First-principles data

## AlLa2Y (P4/mmm)
PET-OMAD-S (machine-learned potential) results
remark: doubtful: it relaxed to a cell whose proportions differ from the given one's by over 8%
stiffness matrix element C11: 67.89 GPa
stiffness matrix element C12: 14.11 GPa
stiffness matrix element C13: 34.95 GPa
stiffness matrix element C33: 34.29 GPa
stiffness matrix element C44: 25.96 GPa

## MgZr2Ge (magnesium zirconium germanide) (P4/mmm)
HSE06 results
wavenumber of the lowest-lying optical phonon at the Brillouin zone centre (negative if imaginary): 135.0 cm^-1

## LiMgSb (P63mc)
PET-OMat-S (machine-learned potential) results
remark: without LO-TO splitting
highest phonon wavenumber at q = 0 (without LO–TO splitting): 267 cm^-1

## Ag2HgGeS2Se2 (Fmm2)
r2SCAN results
wavenumber of the lowest-lying optical phonon at the Brillouin zone centre (negative if imaginary): 11.65 cm^-1